Crystal, Symmetry, Method, Separation ΔE between the top valence band and the next lower band at the hole band edge [eV]
Al17O21N3, P1, "a calculation of effective masses (r2SCAN on HSE06's structure, without spin-orbit coupling)", 0.26
HfSnO4, Cmmm, "a calculation of effective masses (r2SCAN on HSE06's structure, without spin-orbit coupling)", 0.62
BiTaO4, "Pnna, orthorhombic", "a calculation of effective masses (r2SCAN on HSE06's structure, without spin-orbit coupling)", 0.07
ordered Mg0.75Zn0.25S, "P-43m, cubic", "a calculation of effective masses (r2SCAN on HSE06's structure, without spin-orbit coupling)", 0.00
gamma′-GaSe, -, "a calculation of effective masses (r2SCAN on HSE06+D3's structure, without spin-orbit coupling)", 1.48
MgBe2Se3, "Cmc2_1, orthorhombic", "a calculation of effective masses (r2SCAN on HSE06's structure, without spin-orbit coupling)", 0.02
Li2Ti4O9, "P-3c1, trigonal", "a calculation of effective masses (r2SCAN on HSE06's structure, without spin-orbit coupling)", 0.00
ordered In0.25Al0.75P, "P-43m, cubic", "a calculation of effective masses (r2SCAN on HSE06's structure, without spin-orbit coupling)", 0.00
wurtzite InP, "P6_3mc, hexagonal", "a calculation of effective masses (r2SCAN on HSE06's structure, without spin-orbit coupling)", 0.00